alpha-Al2O3 (space group R-3c, No. 167), complex of Si substituting for Al and Zn substituting for Al, charge +1, spin 1/2, about C1 symmetry, nucleus: O with 3 Al at 1.86 to 1.95 Å and 1 Zn at 2.07 Å, with the most spin / DD-PBE0 on HSE06 geometries / Fermi contact hyperfine coupling a_iso of ¹⁷O -31.2 MHz / ¹⁷O anisotropic HFCC A_aniso (A∥ = A_iso + 2A_aniso) -36.2 MHz / oxygen-17 quadrupole coupling constant (QCC) -3.66 MHz / local spin population from Voronoi analysis 0.214 electrons
m-ZrO2, Cr substituting for Zr, charge -1, spin 3/2, about C1 symmetry, nucleus: O with 1 Cr at 1.94 Å and 2 Zr at 2.05 to 2.07 Å, 1.94 Å from the atom with the most spin / HSE06 / Fermi contact hyperfine coupling a_iso of ¹⁷O 2.51 MHz / ¹⁷O anisotropic HFCC A_aniso (A∥ = A_iso + 2A_aniso) 2.06 MHz / oxygen-17 quadrupole coupling constant (QCC) -1.94 MHz / quadrupole asymmetry parameter 0.69 / local spin population from Voronoi analysis 0.007 electrons / l = 0 projected spin population in the atom's PAW sphere -0.001 electrons
HfO2 (space group Pca21), Ti on Hf's site next to interstitial H, charge -3, spin 1, about C1 symmetry, nucleus: O with 3 Hf at 2.11 to 2.18 Å and 1 Ti at 2.18 Å, 2.18 Å from the atom with the most spin / PBEsol on HSE06 geometries (remark: the electron may be partly the host's own) / Fermi contact hyperfine coupling a_iso of ¹⁷O 2.56 MHz / ¹⁷O anisotropic HFCC A_aniso (A∥ = A_iso + 2A_aniso) 0.71 MHz / oxygen-17 quadrupole coupling constant (QCC) -1.19 MHz / local spin population from Voronoi analysis 0.032 electrons
MgO, complex of Ti substituting for Mg and the Mg vacancy, charge -1, spin 1/2, about Cs symmetry, nucleus: O with 1 Ti at 1.95 Å and 4 Mg at 2.01 to 2.15 Å, 1.95 Å from the atom with the most spin / DD-PBE0 on HSE06 geometries / Fermi contact hyperfine coupling a_iso of ¹⁷O 3.50 MHz / ¹⁷O anisotropic HFCC A_aniso (A∥ = A_iso + 2A_aniso) -0.90 MHz / oxygen-17 quadrupole coupling constant (QCC) 1.44 MHz / local spin population from Voronoi analysis -0.002 electrons
cubic Y2O3 (space group Ia-3, No. 206), Al substituting for Y, charge +2, spin 1, on the Y site with 6 O at a mean 2.28 Å, about C2 symmetry, nucleus: O with 3 Y at 2.24 to 2.34 Å, with the most spin, mean of 2 alike / HSE06 / Fermi contact hyperfine coupling a_iso of ¹⁷O -20.9 MHz / ¹⁷O anisotropic HFCC A_aniso (A∥ = A_iso + 2A_aniso) -60.4 MHz / oxygen-17 quadrupole coupling constant (QCC) -14.6 MHz / quadrupole asymmetry parameter 0.07 / local spin population from Voronoi analysis 0.817 electrons / l = 0 projected spin population in the atom's PAW sphere 0.011 electrons
β-Ga2O3, complex of Be substituting for Ga and In substituting for Ga, charge 0, spin 1/2, on the Ga site with 4 O at a mean 1.84 Å and the Ga site with 6 O at a mean 2.00 Å, about C1 symmetry, nucleus: O with 3 Ga at 1.85 to 1.94 Å, 2.77 Å from the atom with the most spin / DD-PBE0 on HSE06 geometries / Fermi contact hyperfine coupling a_iso of ¹⁷O -3.77 MHz / ¹⁷O anisotropic HFCC A_aniso (A∥ = A_iso + 2A_aniso) -3.85 MHz / oxygen-17 quadrupole coupling constant (QCC) 6.90 MHz / local spin population from Voronoi analysis 0.019 electrons
InGaZnO4 (space group P2/m, No. 10), Co substituting for Ga, Ga and Zn ordered in rows, charge -1, spin 3/2, about Cs symmetry, nucleus: O with 1 Co at 2.02 Å and 3 In at 2.16 to 2.19 Å, 2.02 Å from the atom with the most spin / PBEsol on HSE06 geometries / Fermi contact hyperfine coupling a_iso of ¹⁷O -15.7 MHz / ¹⁷O anisotropic HFCC A_aniso (A∥ = A_iso + 2A_aniso) -2.47 MHz / oxygen-17 quadrupole coupling constant (QCC) 0.29 MHz / local spin population from Voronoi analysis 0.070 electrons
HfZrO4 (space group Pc, No. 7), complex of Si substituting for Hf and an O interstitial, polar orthorhombic phase, Hf and Zr in alternate (001) planes, charge -1, spin 1/2, about C1 symmetry, nucleus: O with 1 Si at 1.75 Å, 1 O at 1.98 Å and 2 Zr at 2.14 to 2.29 Å, part of the defect and with the most spin / HSE06 (remark: this charge is never the stable one) / Fermi contact hyperfine coupling a_iso of ¹⁷O -74.3 MHz / ¹⁷O anisotropic HFCC A_aniso (A∥ = A_iso + 2A_aniso) -81.9 MHz / local spin population from Voronoi analysis 0.483 electrons / l = 0 projected spin population in the atom's PAW sphere 0.012 electrons / p contribution to the site's PAW-sphere spin magnetisation 0.423 electrons